Calculated properties

According to MACE-MPA-0 (machine-learned potential), the monoclinic MgCdZn2O4 (010) surface [#8] (5.0 Å thick film) has a surface energy of 0.92 J/m2. According to PBEsol, the orthorhombic Co3Pd (100) surface [#44] (5.1 Å thick film) has a surface energy of 2.50 J/m2. In experiments on Fe (δ, Im-3m), the mean surface energy is 2.22 J/m² (high temperature, printed temperature unit doubtful). At the PBE level, the bcc Fe (001) surface [#229] (9.8 Å thick film) (remark: doubtful: it includes the strain energy of another functional's geometry) shows a surface energy of 2.77 J/m2. According to PBE, Mo2SiGe [P21] has a lattice constant a of 4.941 Å, a lattice constant b of 4.935 Å, a lattice constant c of 4.942 Å, a density of 8.065 g/cm³, a mean distance to the nearest neighbour of 2.474 Å and a β of the conventional cell of 90.75 °.